DFT results

Q: What does GGA-PBEsol give for Cu2TiS2Te (Imm2)?
A: The volumetric mass density is 4.982 g/cm³, the average nearest-neighbor distance ⟨dNN⟩ is 2.313 Å, the unit cell dimension a is 3.858 Å, the b lattice parameter is 11.35 Å, the lattice parameter c is 5.584 Å and the average distance from the Ti site to its 2 nearest neighbors is 2.261 Å.

Q: What does r²SCAN give for TiRh7 (Fm-3m) (-1% (110) biaxial strain)?
A: The volumetric mass density is 11.71 g/cm³, the average nearest-neighbor distance ⟨dNN⟩ is 2.666 Å, the smallest first-neighbour distance of titanium is 2.666 Å, the longest Ti bond length in the first coordination shell is 2.710 Å and the lattice strain perpendicular to the (110) planes is 0.621 %.

Q: What does GGA-PBEsol give for MnRh (Pmma) (remark: not the ground state; doubtful)?
A: The volumetric mass density is 10.98 g/cm³, the average nearest-neighbor distance ⟨dNN⟩ is 2.492 Å, the unit cell dimension a is 4.078 Å, the b lattice parameter is 2.593 Å, the lattice parameter c is 4.514 Å and the average distance from the Mn site to its 12 nearest neighbors is 2.556 Å.

Q: What does GGA-PBEsol give for CaPdMn (Imma) (remark: not the ground state)?
A: The volumetric mass density is 6.038 g/cm³, the average nearest-neighbor distance ⟨dNN⟩ is 2.813 Å, the unit cell dimension a is 5.313 Å, the b lattice parameter is 5.614 Å, the lattice parameter c is 7.428 Å and the average distance from the Mn site to its 6 nearest neighbors is 2.672 Å.

Task: estimate the r²SCAN result for Cd2Ge2PBi2As (P1) (P1 order with 50% unlike pairs).
Answer: volumetric mass density 6.435 g/cm³, average nearest-neighbor distance ⟨dNN⟩ 2.527 Å, unit cell dimension a 7.305 Å, b lattice parameter 7.491 Å and lattice parameter c 8.826 Å

Task: estimate the r²SCAN result for TiWCo9Cu (R3m) (remark: doubtful).
Answer: volumetric mass density 10.07 g/cm³, average nearest-neighbor distance ⟨dNN⟩ 2.484 Å, unit cell dimension a 5.046 Å, lattice parameter c 18.52 Å and average distance from the Ti site to its 12 nearest neighbors 2.536 Å

Q: What does HSE give for Sc3GaSe3S3 (R3)?
A: The volumetric mass density is 4.062 g/cm³, the average nearest-neighbor distance ⟨dNN⟩ is 2.555 Å, the unit cell dimension a is 6.538 Å, the lattice parameter c is 17.81 Å and the average distance from the Ga site to its 6 nearest neighbors is 2.568 Å.

Task: estimate the r2SCAN+rVV10 result for CdPb3Zn2O6 (Cmm2).
Answer: volumetric mass density 7.866 g/cm³, average nearest-neighbor distance ⟨dNN⟩ 2.113 Å, unit cell dimension a 5.724 Å, b lattice parameter 17.27 Å, lattice parameter c 4.103 Å and average distance from the Pb site to its 4 nearest neighbors 2.353 Å

Task: estimate the r2SCAN+D3(BJ) result for C4I2F6Te (C2/c).
Answer: volumetric mass density 3.298 g/cm³, average nearest-neighbor distance ⟨dNN⟩ 1.629 Å, unit cell dimension a 9.358 Å, b lattice parameter 13.10 Å, lattice parameter c 9.258 Å and β angle of the conventional unit cell 105.3 °

Task: estimate the GGA-PBEsol result for NaAg2YCl6 (R3).
Answer: volumetric mass density 3.679 g/cm³, average nearest-neighbor distance ⟨dNN⟩ 2.640 Å, unit cell dimension a 6.752 Å, lattice parameter c 18.53 Å and average distance from the Y site to its 6 nearest neighbors 2.628 Å

Task: estimate the r²SCAN result for Hf2GeSiO8 (I-4).
Answer: volumetric mass density 8.147 g/cm³, average nearest-neighbor distance ⟨dNN⟩ 1.781 Å, unit cell dimension a 4.780 Å and lattice parameter c 10.45 Å

Task: estimate the r2SCAN+D3(BJ) result for ZrTi3Se8 (R-3m).
Answer: volumetric mass density 5.120 g/cm³, average nearest-neighbor distance ⟨dNN⟩ 2.569 Å, unit cell dimension a 7.201 Å, lattice parameter c 18.78 Å and average distance from the Se site to its 3 nearest neighbors 2.584 Å

Task: estimate the r²SCAN result for Sc2Co3Al (P63/mmc) (remark: doubtful: a missing or small moment may come from starting with too little spin, or none).
Answer: volumetric mass density 5.851 g/cm³, average nearest-neighbor distance ⟨dNN⟩ 2.520 Å, unit cell dimension a 5.046 Å, lattice parameter c 7.559 Å and average distance from the Al site to its 6 nearest neighbors 2.428 Å

Q: What does r²SCAN give for V6WFe (P4/mmm)?
A: The volumetric mass density is 8.642 g/cm³, the average nearest-neighbor distance ⟨dNN⟩ is 2.556 Å, the unit cell dimension a is 4.183 Å, the lattice parameter c is 5.988 Å and the average distance from the Fe site to its 8 nearest neighbors is 2.540 Å.

Task: estimate the r²SCAN result for InGa2Sb3N6 (Amm2).
Answer: volumetric mass density 6.317 g/cm³, average nearest-neighbor distance ⟨dNN⟩ 2.065 Å, unit cell dimension a 4.399 Å, b lattice parameter 3.318 Å, lattice parameter c 25.34 Å and mean first-shell distance ⟨R⟩ for the Sb site 2.269 Å

Task: estimate the r²SCAN result for Ge13C3 (R3m).
Answer: volumetric mass density 5.458 g/cm³, average nearest-neighbor distance ⟨dNN⟩ 2.208 Å, unit cell dimension a 3.744 Å, lattice parameter c 73.68 Å and average distance from the C site to its 4 nearest neighbors 2.173 Å

Q: What does GGA-PBEsol give for Hf3Rh (Pm-3n)?
A: The volumetric mass density is 14.16 g/cm³, the average nearest-neighbor distance ⟨dNN⟩ is 2.734 Å, the unit cell dimension a is 5.311 Å and the average distance from the Hf site to its 14 nearest neighbors is 3.086 Å.

Q: What does GGA-PBEsol give for Ag2CuGa2 (C2/m)?
A: The volumetric mass density is 9.116 g/cm³, the average nearest-neighbor distance ⟨dNN⟩ is 2.702 Å, the unit cell dimension a is 8.741 Å, the b lattice parameter is 3.806 Å, the lattice parameter c is 6.248 Å and the β angle of the conventional unit cell is 132.8 °.

Task: estimate the GGA-PBEsol result for Mn6CAs2 (P-31m) (under 10 GPa pressure).
Answer: volumetric mass density 8.068 g/cm³, average nearest-neighbor distance ⟨dNN⟩ 1.993 Å and average distance from the As site to its 6 nearest neighbors 2.408 Å

Task: estimate the r²SCAN result for MoPd3Si5 (P3m1).
Answer: volumetric mass density 6.347 g/cm³, average nearest-neighbor distance ⟨dNN⟩ 2.452 Å, unit cell dimension a 3.902 Å, lattice parameter c 11.02 Å and average distance from the Pd site to its 8 nearest neighbors 2.534 Å

Task: estimate the r2SCAN+D3(BJ) result for C6H6N2OTe2 (P21).
Answer: volumetric mass density 3.054 g/cm³, average nearest-neighbor distance ⟨dNN⟩ 1.302 Å, unit cell dimension a 9.631 Å, b lattice parameter 4.536 Å, lattice parameter c 9.895 Å and β angle of the conventional unit cell 108.4 °

Task: estimate the r²SCAN result for PdRu8 (I4/mmm).
Answer: volumetric mass density 12.34 g/cm³, average nearest-neighbor distance ⟨dNN⟩ 2.624 Å, unit cell dimension a 8.059 Å, lattice parameter c 3.793 Å and average distance from the Pd site to its 12 nearest neighbors 2.722 Å

Task: estimate the GGA-PBEsol result for Ru3Ni2Co2 (C2/m).
Answer: volumetric mass density 10.88 g/cm³, average nearest-neighbor distance ⟨dNN⟩ 2.484 Å, unit cell dimension a 10.95 Å, b lattice parameter 2.572 Å, lattice parameter c 6.288 Å and β angle of the conventional unit cell 111.9 °

Task: estimate the r2SCAN+D3(BJ) result for CH2As4 (P1).
Answer: volumetric mass density 3.911 g/cm³, average nearest-neighbor distance ⟨dNN⟩ 1.701 Å, unit cell dimension a 3.699 Å, b lattice parameter 6.095 Å, lattice parameter c 6.249 Å and mean first-shell distance ⟨R⟩ for the As site 2.222 Å

Task: estimate the r²SCAN result for CaAlCl6 (Fm-3m).
Answer: volumetric mass density 1.847 g/cm³, average nearest-neighbor distance ⟨dNN⟩ 2.350 Å, unit cell dimension a 10.02 Å and mean first-shell distance ⟨R⟩ for the Cl site 2.299 Å

Task: estimate the r²SCAN result for MgCdCo2O4 (Cmmm).
Answer: volumetric mass density 6.365 g/cm³ and average distance from the Co site to its 6 nearest neighbors 2.187 Å

Task: estimate the r²SCAN result for VRuGa (P63/mmc).
Answer: volumetric mass density 9.040 g/cm³, average nearest-neighbor distance ⟨dNN⟩ 2.503 Å, unit cell dimension a 4.311 Å, lattice parameter c 5.060 Å and average distance from the Ru site to its 11 nearest neighbors 2.662 Å

Q: What does r²SCAN give for Fe3Ga (Pm-3n)?
A: The volumetric mass density is 8.045 g/cm³, the average nearest-neighbor distance ⟨dNN⟩ is 2.373 Å, the unit cell dimension a is 4.610 Å and the average distance from the Ga site to its 12 nearest neighbors is 2.577 Å.

Task: estimate the GGA-PBEsol result for NaSbSe2 (C2/c).
Answer: volumetric mass density 4.905 g/cm³, average nearest-neighbor distance ⟨dNN⟩ 2.717 Å, unit cell dimension a 8.213 Å, b lattice parameter 8.354 Å, lattice parameter c 7.132 Å and β angle of the conventional unit cell 123.1 °
Measurements on NaSbSe2 (β, NaCl type, high-temperature modification, Fm-3m) find a density of 4.73 g/cm³ (X-ray density).

Q: What does r²SCAN give for Y2Sc2InN5 (Immm)?
A: The volumetric mass density is 5.761 g/cm³ and the average nearest-neighbor distance ⟨dNN⟩ is 2.310 Å.

Q: What does HSE give for CdNiO2 (Pmmm)?
A: The volumetric mass density is 7.471 g/cm³, the average nearest-neighbor distance ⟨dNN⟩ is 2.243 Å, the unit cell dimension a is 3.172 Å, the b lattice parameter is 3.173 Å, the lattice parameter c is 4.485 Å and the average distance from the Cd site to its 6 nearest neighbors is 2.243 Å.

Task: estimate the r²SCAN result for Zr2SiGeO8 (I-4m2).
Answer: volumetric mass density 4.994 g/cm³, average nearest-neighbor distance ⟨dNN⟩ 1.760 Å, unit cell dimension a 6.675 Å, lattice parameter c 6.137 Å and average distance from the Zr site to its 8 nearest neighbors 2.214 Å